DFT results

Crystal & Symmetry & Case & measured & Theory & Remark & Result \\
\hline
In$_3$TiSn$_2$O$_6$ & C2/c & - & - & HSE06 hybrid DFT & doubtful & spin polarization P close to the Fermi level 9.98 %; highest spin magnetic moment among all atomic sites 0.654 μB \\
VTe2 & P63mc & - & - & rev-vdW-DF2 & - & spin polarization P close to the Fermi level -1.21 %; highest spin magnetic moment among all atomic sites 0.782 μB \\
Mn$_2$NiMoO$_6$ & R3 & external pressure of 6 GPa & - & r2SCAN meta-GGA & doubtful: the average over energy may be far from the value at the Fermi level itself, and can even change the other way & spin polarization P close to the Fermi level -91.31 % \\
Y$_3$CoZn$_2$ & P4/mmm & - & - & r2SCAN meta-GGA & - & spin polarization P close to the Fermi level -6.65 %; highest spin magnetic moment among all atomic sites 1.541 μB \\
NpAu2Ge2 & I4/mmm & - & - & DFT (PBEsol) & not the ground state & spin polarization P close to the Fermi level 87.53 %; highest spin magnetic moment among all atomic sites 3.877 μB \\
Rh$_3$Co$_5$ & Pmm2 & - & - & DFT (PBEsol) & - & spin polarization P close to the Fermi level 1.57 %; highest spin magnetic moment among all atomic sites 1.770 μB \\
PuGe & Pnma & - & - & DFT (PBEsol) & - & spin polarization P close to the Fermi level 84.12 %; G$_{VRH}$ 29.69 GPa; VRH-averaged elastic modulus E 78.05 GPa; highest Γ-point phonon frequency of the simulation cell 192.2 cm-1; highest spin magnetic moment among all atomic sites 5.022 μB; Poisson's ratio (Hill) 0.314 \\
TiMoS$_2$Te$_2$ & P$\bar{6}$m2 & +2.25% isotropic strain within the (0001) plane & - & DFT-LDA & - & spin polarization P close to the Fermi level 30.23 % \\
Ti$_3$Co$_3$IrAl & C222$_1$ & - & - & DFT-LDA & doubtful: the smearing may have much effect on the result & spin polarization P close to the Fermi level 5.16 %; highest spin magnetic moment among all atomic sites 0.518 μB \\
ordered Cs$_{1.5}$Rb$_{0.5}$IrClBr$_5$ & Pmm2 & external pressure of 4 GPa & - & DFT (PBEsol) & doubtful: the smearing may have much effect on the result & spin polarization P close to the Fermi level -16.81 %; highest spin magnetic moment among all atomic sites 0.420 μB \\
NdNb2Al4 & I4/mmm & - & - & DFT (PBEsol) & - & spin polarization P close to the Fermi level 35.53 % \\
Rh$_3$Co$_4$Ni & Pm & - & - & DFT (PBEsol) & - & spin polarization P close to the Fermi level -24.74 %; highest spin magnetic moment among all atomic sites 1.925 μB \\
CeRu2As2 & I4/mmm & - & - & DFT (PBEsol) & - & spin polarization P close to the Fermi level 46.43 %; highest spin magnetic moment among all atomic sites 0.327 μB \\
NbCrPt6 & P-6m2 & - & - & DFT (PBEsol) & - & spin polarization P close to the Fermi level 42.10 %; G$_{VRH}$ 93.62 GPa; VRH-averaged elastic modulus E 251.6 GPa; second-order elastic constant C$_{11}$ 416.2 GPa; second-order elastic constant C$_{12}$ 187.5 GPa; second-order elastic constant C$_{13}$ 198.7 GPa \\
BaOsPtO$_6$ & P$\bar{3}$1c & - & - & r2SCAN-L & - & spin polarization P close to the Fermi level 90.75 %; highest spin magnetic moment among all atomic sites 1.328 μB \\
Co5Pd2Ni & R3m & - & - & WC & - & spin polarization P close to the Fermi level -68.22 %; highest spin magnetic moment among all atomic sites 1.803 μB \\
TiNbV$_2$Pd$_{12}$ & I4/mmm & - & - & DFT (PBEsol) & doubtful: the average over energy may be far from the value at the Fermi level itself, and can even change the other way & spin polarization P close to the Fermi level 70.61 % \\
Y$_3$TiCo$_8$ & R3m & external pressure of 2.5 GPa & - & r2SCAN meta-GGA & doubtful & spin polarization P close to the Fermi level -50.06 %; highest spin magnetic moment among all atomic sites 1.501 μB \\
Ru$_2$NiSn$_3$ & Cmmm & at the lattice parameters of Fe$_2$NiSn$_3$ & - & BEEF-vdW & doubtful & spin polarization P close to the Fermi level -18.70 % \\
Co2MnGa & P4/mmm & P4/mmm order with 67% unlike pairs & Co2MnGa (L21, Fm-3m): ordered moment = 3 μB (for Mn) & SOGGA & - & spin polarization P close to the Fermi level 48.23 %; highest spin magnetic moment among all atomic sites 2.919 μB \\
Co3RuNi4Si4 & Cm & - & - & r2SCAN meta-GGA & - & spin polarization P close to the Fermi level -32.61 %; highest spin magnetic moment among all atomic sites 1.280 μB; relative energy vs. Pm ordering 1.700 meV/atom \\
La6GdSe8 & Fm-3m & -1.2% biaxial strain in the (001) plane & - & r2SCAN meta-GGA & doubtful & spin polarization P close to the Fermi level -5.82 % \\
Sr3MnO & Pm-3m & - & - & DFT (PBEsol) & doubtful & spin polarization P close to the Fermi level -45.39 % \\
CrMg$_6$ & Fm$\bar{3}$m & - & - & revTPSS & not the ground state; doubtful & spin polarization P close to the Fermi level -42.14 % \\